DFT results

Ca4N2ClI [P-6m2], at 2 GPa by HSE06 => calculated band gap 3.40 eV